Calculated properties

Compound	System	Functional	Electronic DOS in a window of about ±0.2 eV centered on the Fermi energy [states/eV per atom]	Mean carrier speed at the Fermi energy [10⁵ m/s]	E_strain [meV/atom]	Mean in-plane stress σ∥ (positive = tensile) [GPa]
TiAl3-type Ni3Ta	(001) biaxial strain, ε = -2.4%	DFT (PBEsol)	0.369	4.432	17.66	-10.28